Computed values

formula	space group	case	method	remark	result
SiHOC(CH₃)(CHC(CH₃)(O))* → SiH* + acac* on Cu(111)	-	acac: acetylacetonate	rev-vdW-DF2	-	oxygen-silicon distance in the activated complex (bond being broken) 2.72 angstrom; magnitude of the imaginary frequency at the transition state in the rigid-slab approximation 29 cm^-1; Bader charge on the adsorbate in the transition state (net) -0.38 e; E_ZPE(TS) − E_ZPE(IS) -0.04 eV
Li2AgIn	F-43m	r2SCAN structure	PBEsol	-	areal ballistic conductance for transport normal to the (001) plane 0.773 ×10¹⁵ S/m²; areal ballistic conductance for transport normal to the (110) plane 0.751 ×10¹⁵ S/m²; areal ballistic conductance for transport normal to the (111) plane 0.773 ×10¹⁵ S/m²
2H-AlN	-	aluminum-site lithium (Li_Al), charge -2, no free-carrier scattering, 1e20 defects/cm³	r2SCAN + T-matrix and Boltzmann transport	this method missed its lab check on dopants that give free carriers; the defect's scattering is probably a little low	mean phonon-defect scattering rate τ⁻¹ at 2 THz from the force-constant perturbation VK alone 0.25 ns⁻¹; mean phonon-defect scattering rate τ⁻¹ at 3 THz from the force-constant perturbation VK alone 1.4 ns⁻¹; mean phonon-defect scattering rate τ⁻¹ at 4 THz from the force-constant perturbation VK alone 5.0 ns⁻¹; mean phonon-defect scattering rate τ⁻¹ at 6 THz from the force-constant perturbation VK alone 100 ns⁻¹; mean phonon-defect scattering rate τ⁻¹ at 8 THz from the force-constant perturbation VK alone 130 ns⁻¹; mean phonon-defect scattering rate τ⁻¹ at 12 THz from the force-constant perturbation VK alone 150 ns⁻¹
corundum (Al₂O₃)	-	gold interstitial defect (Auᵢ)	r2SCAN	this charge state isn't settled	nearest-neighbour distance dNN of Au (neighbour: O), charge -3 2.23 angstrom
InGaZnO4	P2/m	Co on Ga's site, Ga and Zn ordered in rows, charge +1, spin 3/2, about Cs symmetry, nucleus: Co with 5 O at 1.84 to 1.96 Å, part of the defect and with the most spin	PBEsol on HSE06 geometries	transition-metal guests' couplings missed their lab check; the ground state is unsure; the orbital term is left out, and may be large	isotropic hyperfine coupling constant of ⁵⁹Co -107 MHz; ⁵⁹Co anisotropic HFCC T (A∥ = a_iso + 2T) 69.5 MHz
IrAl (CsCl type) fault set up as an APB on (1 2 1) with shift vector 1/2[1 1̄ 1] and ending at a shift close to [0.34 -0.32 0.29]	-	-	r2SCAN	not checked against measurements; it slid to another displacement vector as it relaxed	antiphase boundary energy 1.132 J m-2
ordered Hf₀.₅Zr₀.₅O₂	Pc, no. 7	hafnium-site gallium (Ga_Hf), net spin 2 μB at charge +1 and 1 μB at charge 0, in a metastable form at charge 0	r2SCAN	the same atoms are lower as another defect; one charge would lose its carrier to a band; the host itself traps this carrier about as well; this method missed its lab check	ε(+1/0) − Ev -0.13 eV; Ec − ε(+1/0) 4.60 eV
Mo adatom on a free-standing 1T-ZrS₂ monolayer with a nearest-neighbour S divacancy across the layer, one vacancy in the top and one in the bottom face	-	-	rev-vdW-DF2 on r2SCAN+rVV10 geometries	not checked against measurements; may not be converged; the empty opening is metastable; assumes that the spin changes freely	energy barrier for passing through the monolayer from its lowest-energy site 1.25 eV